First-principles data

Task: estimate the SevenNet-0+D3(BJ) (machine-learned potential) result for CsCu2Br3 (Cmcm) (remark: doubtful: it relaxed to a cell whose proportions differ from the given one's by over 8%).
Answer: formation energy per atom -0.94 eV per atom

Task: estimate the PW91 result for Ba2RuNbO6 (P4/mmm) (remark: doubtful: it includes the strain energy of another functional's geometry).
Answer: formation energy per atom -2.56 eV per atom

Task: estimate the PBEsol result for BaCaMgO6Te (F-43m).
Answer: formation energy per atom -2.37 eV per atom

Task: estimate the r²SCAN result for Br4Cs2Pd (P4/mmm).
Answer: formation energy per atom -1.50 eV per atom

Task: estimate the PBE result for FeAlNSb (P3m1).
Answer: formation energy per atom 0.12 eV per atom

Q: What does PBEsol give for MoS8TaV2 (P-6m2) (remark: doubtful: it includes the strain energy of another functional's geometry)?
A: The formation energy per atom is -1.04 eV per atom.

Task: estimate the PBE result for B4Ga3LaO12 (R32).
Answer: formation energy per atom -2.35 eV per atom

Task: estimate the r²SCAN result for TaNb3O8 (Cmmm) (remark: doubtful: it includes the strain energy of another functional's geometry).
Answer: formation energy per atom -2.70 eV per atom

Task: estimate the PBE result for In3N2P (P3m1) (remark: doubtful: it includes the strain energy of another functional's geometry).
Answer: formation energy per atom 0.14 eV per atom

Task: estimate the PBE result for Fe6Zn2BN (P4/mmm).
Answer: formation energy per atom -0.03 eV per atom

Task: estimate the PBEsol result for Al2B3Cs3Nb (P-62m) (remark: doubtful: it includes the strain energy of another functional's geometry).
Answer: formation energy per atom 0.79 eV per atom

Task: estimate the PBE result for ordered Ta0.75Nb0.25N (Pmm2).
Answer: formation energy per atom -1.14 eV per atom

Task: estimate the PBE result for FePdB (Cm).
Answer: formation energy per atom -0.07 eV per atom

Q: What does PET-OMAD-S (machine-learned potential) give for ordered AlP0.5As0.5 (R3m)?
A: The formation energy per atom is -0.49 eV per atom.

Task: estimate the LAK result for cubic double perovskite MnMoO6Sr2 (Fm-3m) (remark: doubtful: it includes the strain energy of another functional's geometry).
Answer: formation energy per atom -2.74 eV per atom

Task: estimate the MACE-MPA-0 (machine-learned potential) result for ordered CoSi0.25Ge0.75 (R3).
Answer: formation energy per atom -0.29 eV per atom

Q: What does AM05 give for BInSb2 (R3m)?
A: The formation energy per atom is 0.44 eV per atom.

Task: estimate the r2SCAN+rVV10 result for HfO8Ti2V (Cm) (remark: doubtful: it includes the strain energy of another functional's geometry).
Answer: formation energy per atom -3.31 eV per atom

Task: estimate the MACE-MPA-0 (machine-learned potential) result for CdMg2O4Zn (C2/m).
Answer: formation energy per atom -2.02 eV per atom

Q: What does r²SCAN give for NiSi2Zr (Pmn2_1) (remark: doubtful: it includes the strain energy of another functional's geometry)?
A: The formation energy per atom is -0.64 eV per atom.

Task: estimate the PET-MAD-S 1.6 (machine-learned potential) result for C2HfTa (R-3m).
Answer: formation energy per atom -0.95 eV per atom

Task: estimate the PBEsol result for NbO4Si (P2).
Answer: formation energy per atom -2.51 eV per atom

Task: estimate the r2SCAN+rVV10 result for WMoS4 (P2/m) (remark: doubtful: it includes the strain energy of another functional's geometry).
Answer: formation energy per atom -0.71 eV per atom

Task: estimate the PBE+D3(BJ) result for GaAl3O6 (R-3) (R-3 order with 12% unlike pairs) (remark: doubtful: it includes the strain energy of another functional's geometry).
Answer: formation energy per atom -2.74 eV per atom

Q: What does PW91 give for AlGa5In2N8 (P3m1) (remark: doubtful: it includes the strain energy of another functional's geometry)?
A: The formation energy per atom is -0.37 eV per atom.

Task: estimate the LDA result for CHfN4Ti4 (R3m).
Answer: formation energy per atom -1.94 eV per atom

Q: What does PBEsol give for Cu3Fe3Sb2 (P-4m2)?
A: The formation energy per atom is 0.16 eV per atom.

Q: What does PBE give for GaLiO2 (P3m1)?
A: The formation energy per atom is -1.85 eV per atom.

Q: What does r²SCAN give for Br2MoP2W (P-6m2) (remark: doubtful: it includes the strain energy of another functional's geometry)?
A: The formation energy per atom is 0.06 eV per atom.

Task: estimate the PBEsol result for Br5CdIRb2Sn (Pmmm).
Answer: formation energy per atom -1.27 eV per atom

Q: What does LDA give for BiGe2SbSe5 (P3m1) (remark: doubtful: it includes the strain energy of another functional's geometry)?
A: The formation energy per atom is -0.26 eV per atom.

Q: What does PBE give for Au4Cu5Sn3 (P3m1)?
A: The formation energy per atom is 0.05 eV per atom.